Compound, System, Theory, Intrinsic atomic orbital charge summed over the explicit outer waters [e]
water-solvated [Ga(CH2N5)(CH3N5)(OH)2(H2O)] complex, "trigonal bipyramidal, singlet, ligand bound by 2 ring N, protonated at ring N; ligand, in any protonation state: 5-aminotetrazolate", ωB97M-V/SMD//B3LYP-D4 with 12 explicit outer waters, -0.17
[Sb(C2O4)(OH)4]⁻(aq), "octahedral, singlet, ligand bound by 2 carboxyl O; ligand, in any protonation state: oxalate", ωB97M-V/SMD//B3LYP-D4 with 12 explicit outer waters, -0.24
[Mn(C3H2O4)(OH)(H2O)4]⁻(aq), "octahedral, sextet, ligand bound by 1 carboxyl O; ligand, in any protonation state: malonate", ωB97M-V/SMD//B3LYP-D4 with 12 explicit outer waters, -0.33
[Bi(C2H8N2)2(H2O)4]³⁺ in aqueous solution, "dodecahedral, singlet, ligand bound by 4 amine N; ligand, in any protonation state: ethylenediamine", ωB97M-V/SMD//B3LYP-D4 with 12 explicit outer waters, 0.39
[Hg(C2H8N2)2]²⁺ complex in water, "roughly tetrahedral, singlet, ligand bound by 4 amine N; ligand, in any protonation state: ethylenediamine", ωB97M-V/SMD//B3LYP-D4 with 12 explicit outer waters, 0.23
aqueous [Pd(C2H6NO)(H2O)2]⁺, "square planar, singlet, ligand bound by 1 alcohol O and 1 amine N; ligand, in any protonation state: ethanolamine", ωB97M-V/SMD//B3LYP-D4 with 12 explicit outer waters, 0.18
[Mg(C6H5O2)(H2O)4]+ (solvent: water), "octahedral, singlet, ligand bound by 1 phenolic O and 1 phenolic OH, protonated at coordinated phenolic O; ligand, in any protonation state: catecholate", ωB97M-V/SMD//B3LYP-D4 with 12 explicit outer waters, 0.30
aqueous [Hf(C2H3O2)2(H2O)4]²⁺, "dodecahedral, singlet, ligand bound by 4 carboxyl O; ligand, in any protonation state: acetate", ωB97M-V/SMD//B3LYP-D4 with 12 explicit outer waters, 0.68
[Ni(NH3)2(H2O)4]³⁺ in aqueous solution, "octahedrally coordinated, doublet spin state", ωB97M-V/SMD//B3LYP-D4 with 12 explicit outer waters, 0.74
[VO(NH2OH)(H2O)4]²⁺ complex in water, "octahedral, doublet, ligand bound by 1 O on N, protonated at amine N; ligand, in any protonation state: hydroxylamine", ωB97M-V/SMD//B3LYP-D4 with 12 explicit outer waters, 0.58
aqueous [Sr(C2HO4)(H2O)6]⁺, "dodecahedral, singlet, ligand bound by 2 carboxyl O, protonated at carboxyl O; ligand, in any protonation state: oxalate", ωB97M-V/SMD//B3LYP-D4 with 12 explicit outer waters, 0.35
[WO3(C6H5O3)(OH)]²⁻ dissolved in water, "octahedral, singlet, ligand bound by 1 carbonyl O and 1 phenolic O; ligand, in any protonation state: maltolate", ωB97M-V/SMD//B3LYP-D4 with 12 explicit outer waters, -0.69
[Ni(NH3)3(H2O)3]³⁺ in aqueous solution, "octahedrally coordinated, doublet spin state", ωB97M-V/SMD//B3LYP-D4 with 12 explicit outer waters, 0.61
water-solvated [Zr(C6H5O)(OH)3(H2O)2] complex, "octahedral, singlet, ligand bound by 1 phenolic O; ligand, in any protonation state: phenolate", ωB97M-V/SMD//B3LYP-D4 with 12 explicit outer waters, -0.01
aqueous [ReO3(C2H4NO2)(H2O)], "octahedral, singlet, ligand bound by 1 amine N and 1 carboxyl O; ligand, in any protonation state: glycinate", ωB97M-V/SMD//B3LYP-D4 with 12 explicit outer waters, 0.06
water-solvated [Fe(C6H6O7)(H2O)3] complex, "octahedral, quintet, ligand bound by 1 alcohol OH and 2 carboxyl O, protonated at carboxyl O and coordinated alcohol O; ligand, in any protonation state: citrate", ωB97M-V/SMD//B3LYP-D4 with 12 explicit outer waters, 0.11